At the DFT (r2SCAN) level, the point defect In$_{Zn}$ in Ba1 F1 Sb1 Zn1 [P4/nmm, tetragonal] (substituted fraction x = 1/8) (remark: doubtful) shows a net spin moment of the cell of 0.500 μB and a largest spin moment on one atom of 0.074 μB.
At the DFT (LDA) level, the point defect As$_{S}$ (next to 3 Cd and 1 Hg) in Cd1 Hg1 S2 [R3m, rhombohedral] (substituted fraction x = 1/14) (remark: doubtful) shows a net spin moment of the cell of 0.224 μB and a largest spin moment on one atom of 0.080 μB.
At the DFT (r2SCAN) level, the point defect S$_{I}$ in a sheet of zinc iodide (substituted fraction x = 1/24) shows a net spin moment of the cell of 1 μB and a largest spin moment on one atom of 0.457 μB.
At the DFT (PBEsol) level, neutral antisite vanadium on the Na sublattice (site 1 of 2) in sodium orthovanadate [I$\bar{4}$2m, tetragonal] (biaxially strained by +2.4% in the (001) plane, cell of 32 atoms) shows a net spin moment of the cell of 4 μB and a largest spin moment on one atom of 1.631 μB.
At the DFT (PBE) level, the point defect P$_{Te}$ in a sheet of platinum ditelluride (with 4.17% phosphorus) shows a net spin moment of the cell of 1 μB and a largest spin moment on one atom of 0.137 μB.
According to hybrid DFT (HSE06), Fe substituting for Mo in MoPtTe4 [P-6m2] (1 in 4) has a net spin moment of the cell of 2.923 μB and a largest spin moment on one atom of 3.414 μB.
At the DFT (PBE) level, the neutral point defect V$_{Li}$ in Li1 Na1 O6 Ta2 [R3, rhombohedral] (40-atom supercell) shows a net spin moment of the cell of 0.990 μB and a largest spin moment on one atom of 0.081 μB.
According to DFT (r2SCAN), the point defect N$_{O}$ (next to 1 Sb and 1 Ta) in K2 O6 Sb1 Ta1 [P4/mmm, tetragonal] (with 16.7% nitrogen) has a net spin moment of the cell of 1 μB.
At the DFT (PBEsol) level, the neutral point defect Cu$_{i}$ in Hf1 O8 Zr3 [I$\bar{4}$2m, tetragonal] (24-atom supercell) shows a net spin moment of the cell of 0.999 μB and a largest spin moment on one atom of 0.263 μB.
According to DFT (PBEsol), the neutral point defect Se$_{Pb}$ in rock-salt lead selenide [Fm$\bar{3}$m, cubic] (32-atom supercell) (remark: doubtful) has a net spin moment of the cell of 0.000 μB.
At the DFT (LDA) level, the point defect N$_{S}$ (site 2 of 3) in S3 Se1 W2 [P3m1, trigonal] (substituted fraction x = 1/12) (remark: doubtful) shows a net spin moment of the cell of 0.002 μB and a largest spin moment on one atom of 0.000 μB.
At the DFT (r2SCAN) level, the neutral point defect S$_{Pb}$ in galena (lead sulfide) (32-atom supercell) shows a net spin moment of the cell of 2 μB and a largest spin moment on one atom of 0.598 μB.